Calculated properties

We ran r2SCAN+U on CaMnF6 [Fm-3m] and found that its 11 component of the elastic stiffness tensor in Voigt notation is 167 GPa, its 12 component of the elastic stiffness tensor in Voigt notation is 13.2 GPa and its 44 component of the elastic stiffness tensor in Voigt notation is 9.7 GPa.
We ran r2SCAN+U on Ra2MnZrO6 [Fm-3m] and found that its E_hull is 81 meV atom⁻¹, its density is 8.39 g/cc and its ΔE_f with SOC is -2.966 eV/atom.
We ran r2SCAN meta-GGA on Ni6AlSb [P4/mmm] and found that its total magnetic moment per atom is 0.00 μ_B/atom.
We ran r2SCAN meta-GGA on CsNbB2O6 [Pmn21] and found that its mean net atomic charge of Cs from Bader analysis is 0.91 e, its mean net atomic charge of Nb from Bader analysis is 2.93 e, its mean net atomic charge of B from Bader analysis is 2.42 e and its mean net atomic charge of O from Bader analysis is -1.45 e.
When MgInGa4 [Immm] is calculated with r2SCAN meta-GGA, the perceptual lightness L* is 90, the redness (a*) is 0.00, the b* is -4 and the C* value in CIELAB color space is 4.
When SrLaGa3O7 [Cmm2] is calculated with r2SCAN meta-GGA, the rate of change of the band gap with pressure is 20.9 meV/GPa, the calculated bandgap volume deformation potential α_V is -2.24 eV, the calculated direct-gap volume deformation potential a_V is -2.24 eV and the bulk modulus under hydrostatic loading is 107 GPa.
When moganite (SiO2) is calculated with r2SCAN meta-GGA, the hole effective mass at 25° from the c* axis is 3.3 m₀, the hole eff. mass (25° from a) is 8.2 m₀ and the effective mass of holes in the b direction is 8.9 m₀.
We ran r2SCAN meta-GGA on Ba2NdBiO6 [C2/m] and found that its ⟨V_Bader⟩(Ba) is 24.1 Å³, its ⟨V_Bader⟩(Nd) is 16.0 Å³, its ⟨V_Bader⟩(Bi) is 12.3 Å³ and its ⟨V_Bader⟩(O) is 15.1 Å³.